First-principles data

crystal & system & method & remark & nuclear quadrupole coupling constant C_Q of ⁶⁷Zn [MHz] \\
\hline
InGaZnO4 quenched into the amorphous state at 3 K ps⁻¹ & Zn atom (bonded to 5 O at 1.99 to 2.20 Å), pristine structure from quench run 1 & r²SCAN with semicore states & such values missed their lab check; a learned potential made the glass & -12.4 \\